First-principles data

At the r2SCAN+rVV10 level, the (110) surface of C8H14N2O9Sr (C2/c) (ending in half a plane of O over HN) shows a surface energy σ of 0.6 J m-2.

At the r²SCAN level, the (0 1 -1) surface of α-Y2Si2O7 (outermost layer O, subsurface YO) shows a surface energy σ of 1.2 J m-2.